GW (G₀W₀@r2SCAN) run on α-YSF [P4/nmm] finished: calculated band-gap energy = 2.95 eV
r2SCAN+rVV10 run on RbGaCl4 [Pnma] finished: density-of-states mass of conduction electrons = 0.59 m_0, NC (300 K) = 1.1e+19 cm^-3, E_CB2 − E_CB1 = 0.18 eV, mh = 5.3 m_0, density-of-states mass md* for holes = 9.2 m_0, effective density of states in the valence band at 300 K = 7.1e+20 cm^-3